Calculated properties

formula  system  method  remark  result
orthorhombic Hf0.5Zr0.5O2 capacitor with W(001) electrodes  W atom (bonded to 1 H at 1.79 Å, 1 O at 2.27 Å and 7 W at 2.64 to 3.28 Å; bonded to the added H; in the electrode's outer plane that the polarization points towards) at interstitial H (1.4 Å outside the electrode's outer plane that the polarization points towards) in a stack  r2SCAN  one small model of the interface  Bader charge of W (ground state) 0.29 e
(10-10) surface of β-Si3N4 terminated by NH2 (4.5 nm⁻²) and NH (4.5 nm⁻²)  etch step (*N)3Si(OH) + H2O(g) + H2O(g) → (*N)2Si(OH)2 + *NH + H2O(g) (H2O breaking the Si-N back bond, with a second H2O as the proton's relay), simulation box with 1.32 nm² in-plane area  RPBE//r²SCAN+rVV10  not checked against measurements; a better way to the gas may need less  desorption energy of the gaseous product -0.05 eV
Zn-doped Si3Ge (P-4m2, 2.08% of Si sites substituted, 7.5×10²⁰ cm⁻³)  ordered alloy host, neutral periodic dopants, site surrounded by 2 Si and 2 Ge, undoped r2SCAN lattice kept, Wyckoff site symmetry mm2, no SOC  r2SCAN  the same calculation in HSE06 missed its lab check; another form is close in energy, and other methods may prefer it  optical effective mass along c (undoped host with as many holes in rigid bands) 0.374 m_e; optical effective mass perpendicular to c (undoped host with as many holes in rigid bands) 0.373 m_e
amorphous In-Ga-Zn oxide (In:Ga:Zn = 4:2:3)  O atom (bonded to 2 In and 2 Zn; 2.62 Å from the defect) at an O vacancy with one H 3.5 Å away (charge -1; as H on metal; the missing O was bonded to 3 In and 1 Zn; the metals nearest to the vacant site are In at 1.9 Å, In at 2.2 Å, In at 2.2 Å, In at 2.4 Å and Zn at 2.9 Å)  LAK on r²SCAN geometries  such values missed their lab check; a learned potential made the glass; it may ionize in a larger cell; metals trap two of the electrons, and in HSE06 such forms are almost never as stable as charge +1  quadrupole coupling C_Q of ¹⁷O 2.69 MHz
gas–solid reaction 5 Mo(CO)6(g) + 3/2 Si2H6(g) → Mo5Si3(s) + 30 CO(g) + 9/2 H2(g)  -  rev-vdW-DF2  this method missed its lab check, putting depositions too far uphill  electronic reaction energy 21.57 eV; reaction free energy with each gas at 1 bar (200 °C) 1.31 eV; reaction free energy with each gas at 1 bar (300 °C) -2.53 eV; reaction free energy with each gas at 1 bar (400 °C) -6.33 eV
tungsten vacancy near the interface of amorphous HfO2 on monolayer WSe2  depth 3.2 Å in the WSe2 monolayer from interface 2, 6 Se neighbours  HISS  one site in one model; the carrier is trapped on other atoms nearby; a broken-symmetry spin state; the same calculation in HSE06 missed its lab check  effective correlation energy U (charge -1) 0.52 eV
(001) superlattice composed of the perovskites SrZrO3 and BaZrO3  period of 1 + 1 cation planes, relaxed to zero stress, P21/m symmetry, axes apc ≤ bpc  PBEsol  not checked against measurements  lattice constant a 4.122 Å; lattice constant b 4.149 Å; lattice constant c 4.139 Å; volume per formula unit 70.78 Å³; mean bond angle at the anions that join octahedra 162.1 degrees; largest deviation of a cell angle from 90° 0.1 degrees
gallium phosphide  N_P-Va_Ga complex, defect charge -3, point group C3v  r2SCAN  -  mean distance from N to 3 Ga neighbours (for the defect's N, 64-site cell, one k-point) 1.919 Å; net spin moment 0 μB
CH3CH2I* → CH2CH2I* + H* on Ru(0001) with 1.9 nm⁻² of preadsorbed 1,3-cyclohexadiene  1.59 nm² cell, chd: 1,3-cyclohexadiene  harmonic transition-state theory on optB88-vdW//rev-vdW-DF2  the same calculation in rev-vdW-DF2 missed its lab check on clean surfaces' barriers; any barrier to entering the layer is left out; only an estimate, as no saddle converged; may be too fast, as any rise to the separated fragments isn't counted; a reactant or product has no intact minimum; further bonds break past the saddle  log10 of the reaction probability per collision from the gas (300 °C, if the layer doesn't block it) -1.4
α-alumina  Si_Al-Y_Al complex, ground-state configuration in each charge state  DD-r²SCAN  not checked against measurements  transition level above valence band (+1/-1) 8.02 eV; pressure coefficient of the transition level's height above the valence band (+1/-1) 43 meV/GPa; pressure coefficient of the transition level's depth below the conduction band (+1/-1) 7 meV/GPa
α-quartz germanium dioxide  Va_Ge, N↑ − N↓ equivalent to 1 μB at q = -1 and 0 μB at q = -2, higher-lying local minimum at q = -1  HISS  one charge is never the lowest (negative U); this method missed its lab check  transition level above valence band (-1/-2) 4.30 eV; transition level below conduction band (-1/-2) 2.61 eV
one hydrogen atom incorporated on the cobalt sublattice of CoSi2 at 3.8 Å below the Co/Si-terminated (110) face  vacancy formation included, H at the side of the vacancy  rev-vdW-DF2  this method missed its lab check on pure metals  substitution energy (H taken from gaseous ½ H2, Co returned to ferromagnetic solid Co) 2.39 eV